At the HSE06 level, Ta incorporated on the Zr sublattice neighboring Sr incorporated on the Zr sublattice (Ta_Zr–Sr_Zr) in monoclinic zirconia (charge 0, spin 1/2, about C1 symmetry, nucleus: O with 1 O at 2.09 Å and 4 Zr at 2.22 to 2.47 Å, 2.09 Å from the atom with the most spin) (remark: this charge is never the stable one) shows a PAW-sphere p spin population of the atom of 0.369 electrons.
At the HSE06 level, Ag incorporated on the Hf sublattice (Ag_Hf) in monoclinic hafnium oxide (charge -2, spin 1/2, about C1 symmetry, nucleus: O with 3 Hf at 2.08 to 2.20 Å and 1 Ag at 2.13 Å, 2.13 Å from the atom with the most spin) shows a PAW-sphere p spin population of the atom of 0.063 electrons.
According to HSE06, Hf on Si's site next to interstitial O in alpha-quartz SiO2 (P3221) (charge +2, spin 1, about C1 symmetry, nucleus: O with 2 Si at 1.62 Å, 2.78 Å from the atom with the most spin) has a PAW-sphere p spin population of the atom of 0.011 electrons.
According to HSE06, Y incorporated on the Zr sublattice neighboring Ti incorporated on the Hf sublattice (Y_Zr–Ti_Hf) in HZO (No. 7) (polar orthorhombic phase, Hf and Zr in alternate (001) planes, charge 0, spin 1/2, about C1 symmetry, nucleus: O with 2 Hf at 2.02 to 2.19 Å and 1 Zr at 2.16 Å, 4.96 Å from the atom with the most spin) (remark: a lower, rearranged state exists) has a PAW-sphere p spin population of the atom of 0.020 electrons.
According to HSE06, Y incorporated on the Al sublattice neighboring Ge incorporated on the Al sublattice (Y_Al–Ge_Al) in alpha-alumina (No. 167) (charge 0, spin 1/2, about C3 symmetry, nucleus: O with 3 Al at 1.84 to 1.96 Å and 1 Ge at 1.98 Å, 1.98 Å from the atom with the most spin, mean of 3 alike) (remark: this charge is never the stable one) has a PAW-sphere p spin population of the atom of 0.088 electrons.
At the HSE06 level, Li incorporated on the Ga sublattice (Li_Ga) in β-gallium oxide (No. 12) (charge -1, spin 1/2, on the Ga site with 4 O at a mean 1.84 Å, about Cs symmetry, nucleus: O with 2 Ga at 2.01 Å and 1 Li at 2.03 Å, with the most spin) shows a PAW-sphere p spin population of the atom of 0.719 electrons.
At the HSE06 level, Hf on Ge's site next to a vacancy of Ge in alpha-quartz GeO2 (P3121) (charge -1, spin 1/2, about C1 symmetry, nucleus: O with 1 Ge at 1.70 Å and 1 Hf at 2.10 Å, part of the defect, 2.51 Å from the atom with the most spin) shows a PAW-sphere p spin population of the atom of 0.021 electrons.
According to HSE06, a H interstitial defect neighboring Ge incorporated on the Y sublattice (H_i–Ge_Y) in cubic yttrium oxide (No. 206) (charge -1, spin 1/2, on the Y site with 6 O at a mean 2.28 Å, about C1 symmetry, nucleus: O with 3 Y at 2.19 to 2.21 Å, 3.01 Å from the atom with the most spin) (remark: this charge is never the stable one) has a PAW-sphere p spin population of the atom of 0.010 electrons.
According to HSE06, Al on Si's site next to Ti on Si's site in β-Si3N4 (P63/m) (charge 0, spin 1/2, about C1 symmetry, nucleus: N with 3 Si at 1.74 to 1.76 Å, 2.86 Å from the atom with the most spin) has a PAW-sphere p spin population of the atom of 0.069 electrons.